According to DFT-r2SCAN, HfO2 (P21/c) (baddeleyite structure, axes a < b < c, β = 100°, in uniaxial strain normal to (100), lateral lattice held) has a length of the most stretched Hf–O bond at 0% tensile strain of 2.231 Å, a length of the most stretched Hf–O bond at 1.2% tensile strain of 2.244 Å, a length of the most stretched Hf–O bond at 3% tensile strain of 2.262 Å, a length of the most stretched Hf–O bond at 6% tensile strain of 2.294 Å and a length of the most stretched Hf–O bond at 9% tensile strain of 2.343 Å.